HSE06+D3 predicts that an atomically thin sheet of TaS₂H (space group No. 160) (4 layers) has a calculated direct gap E_g,dir of 2.987 eV.
HSE predicts that a thin (110)-oriented layer of Al₂PAs (about 8 Å thick, with Sb for the outermost As) has a calculated direct gap E_g,dir of 2.104 eV.
HSE06+D3(BJ) predicts that a sheet of Bi5SbS3Te6 (space group Cm) (2 layers) has a calculated direct gap E_g,dir of 0.734 eV and a hole effective mass m_h* harmonically averaged over directions of 0.806 mₑ.
HSE gives lanthanum orthoantimonate (space group No. 88) a calculated direct gap E_g,dir of 4.595 eV.